Calculated properties

With DFT (PBEsol), we obtain for BaZnIn4 (Cmcm) (remark: doubtful) a density of states within about 0.4 eV of the Fermi energy of 0.366 states/eV per atom. With optPBE-vdW, we obtain for the point defect Ce_{Y} (site 1 of 2) in bixbyite yttria (site fraction 1/16) a total magnetization of the cell of 1 Bohr magnetons and a largest on-site spin moment of 0.911 Bohr magnetons.